First-principles data

DFT (r2SCAN) run on K2AuF (R-3m, rhombohedral) finished: formation energy from the elements = -1.52 eV atom⁻¹
DFT-PBEsol run on Li12Sb3As (Pm-3m, cubic) finished: formation energy from the elements = -0.66 eV atom⁻¹
hybrid DFT (HSE06) run on CsRb3Te2 (P-4m2, tetragonal) finished: formation energy from the elements = -1.12 eV atom⁻¹
DFT (r2SCAN) run on ScMgAl (Imma, orthorhombic) finished: formation energy from the elements = -0.24 eV atom⁻¹
r²SCAN+D3(BJ) run on Cu2InGaTe4 (I-4, tetragonal) (remark: doubtful: it includes the strain energy of another functional's geometry) finished: formation energy from the elements = -0.32 eV atom⁻¹
DFT-PBEsol run on Ba2SrCd2 (P-3m1, trigonal) finished: formation energy from the elements = -0.20 eV atom⁻¹
hybrid DFT (HSE06) run on BaSn2Ge2 (I4/mmm) finished: formation energy from the elements = -0.24 eV atom⁻¹
r²SCAN+rVV10 run on SrHfPd2 (P4/mmm, tetragonal) finished: formation energy from the elements = -0.63 eV atom⁻¹
DFT (r2SCAN) run on Ta2AuAl (I4/mmm, tetragonal) finished: formation energy from the elements = -0.25 eV atom⁻¹
PET-OMAD-S (machine-learned potential) run on Pb2Ge3C (Cm, monoclinic) finished: formation energy from the elements = 0.59 eV atom⁻¹
PET-OMat-S (machine-learned potential) run on Nb2WSi6 (C222, orthorhombic) finished: formation energy from the elements = -0.45 eV atom⁻¹
PET-MAD-S 1.6+D3(BJ) (machine-learned potential) run on C2HgN2Te2 (P2_1/c, monoclinic) (remark: doubtful: it relaxed to a cell whose proportions differ from the given one's by over 8%) finished: formation energy from the elements = 0.42 eV atom⁻¹